Simulation summary

Compound & Space group & expt. & Method & Remark & Formation energy per atom [eV per atom] \\
\hline
InSbTeSSe & Pm & - & HSE06+D3(BJ) & - & -0.2 \\
Ba3Mg3Pd3Zn2Cd & Cm & - & AM05 & doubtful: it includes the strain energy of another functional's geometry & -0.4 \\
V3WGa2C2 & P3m1 & - & HSE06 & doubtful: it includes the strain energy of another functional's geometry & -0.5 \\
LiHfPtGa & F-43m & - & LAK & - & -0.9 \\
Pb2Si3 & R-3m & - & r2SCAN+rVV10 & - & 0.4 \\
RbHgAlF6 & P312 & - & LDA & - & -2.9 \\
KRbCrH5 & Pmmm & - & optPBE-vdW & not the ground state & -0.2 \\
Ga2O3 & R3m & Ga2O3 (β, monoclinic, C2/m): formation enthalpy = -1089.1 kJ/mol & LDA & doubtful: it includes the strain energy of another functional's geometry & -2.1 \\
Ba2Sb2O7 & Imma & - & r²SCAN & - & -2.2 \\
LiZn2GaSe4 & I-42m & - & WC & doubtful: it includes the strain energy of another functional's geometry & -0.8 \\
ordered In0.6Ga0.4Sb & Cm & - & BEEF-vdW & - & -0.1 \\
YSc2In3Se6 & C2/m & - & LDA & doubtful: it includes the strain energy of another functional's geometry & -1.2 \\